Calculated properties

dehydrated a-SiO₂ (1.4 free OH nm⁻², strained and exposed Si), reaction O-H* + Hf(MeCp)2Me(OMe) → O-Hf(MeCp)2(OMe)* + CH4 (Hf(MeCp)2Me(OMe) = methoxo(methyl)bis(methylcyclopentadienyl)hafnium), 1.45 nm² periodic slab model by r²SCAN+rVV10 (remark: one patch of a glass that a learned potential made; the slab has a lower form) => Bader charge of the reacting O atom at the transition state -1.51 e, Bader charge of the reacting H atom at the transition state 0.59 e, Bader charge of the reacting Hf atom at the transition state 2.33 e, Bader charge of the reacting C atom at the transition state -0.48 e
amorphous HfO2 with 6.7 OH per nm², carrying the product of Ru(tmm)(CO)3 → Ru(tmm)(CO)2* + CO, reaction Ru(tmm)(CO)2* + H2 → Ru(tmm)(CO)2(H2) (which leaves the surface), 1.19 nm² periodic slab model by r²SCAN+rVV10 (remark: one patch of a glass that a learned potential made; the reference surface relaxed to a lower form) => Bader charge of the reacting O atom at the transition state -1.28 e, Bader charge of the reacting Ru atom at the transition state 0.85 e